DFT results

unsupported (110) nanosheet comprising 6 cationic layers of t-HfO₂ (P42/nmc), indexed with a = 3.6 Å, b = 3.6 Å, c = 5.2 Å, clean slab biaxially strained by -3% | r2SCAN+rVV10 (remark: not checked against measurements) | in-plane σ_bulk parallel to the 4.89 Å cell edge at the same strain (σ > 0 in tension) -19.20 GPa | transverse in-plane stress in an equally strained bulk crystal (⊥ to the cell's 4.89 Å side, tension taken as positive) -14.87 GPa | absolute in-plane shear stress of the equally strained bulk along the 4.89 Å lattice vector 0.00 GPa